Computed values

β-Ga2O3 (C2/m, No. 12), S–vacancy complex (S_{O}–V_{Ga}), on the Ga site with 4 O neighbours at a mean 1.84 Å and the O site with 3 Ga neighbours at a mean 1.87 Å, net spin 1 μB at charge +2 and 0 μB at charge +1, in a metastable form at charge +1 by DD-r²SCAN (remark: it has rearranged away from the named sites; one charge is never the lowest (negative U); the same atoms are lower as another defect; the host also self-traps holes; such barriers missed their lab check, and real ones can be far lower) → classical activation energy for hole capture at charge +1, from the CC diagram 1.11 eV, non-radiative hole-capture barrier by Marcus theory, starting from charge state +1 0.75 eV